Computed values

diamond cubic Si (Fd-3m), Au on Si's site next to Ga on Si's site, charge -1, spin 1/2, about Cs symmetry, nucleus: Au with 3 Si at 2.36 to 2.39 Å and 1 Ga at 2.65 Å, part of the defect, 2.39 Å from the atom with the most spin
functional: HSE06 hybrid DFT
remark: transition-metal guests' couplings missed their lab check; the orbital term is left out, and may be large
isotropic hyperfine parameter a for ¹⁹⁷Au: -40.7 MHz
dipolar part T of the ¹⁹⁷Au hyperfine coupling (A∥ = a_iso + 2T): 19.7 MHz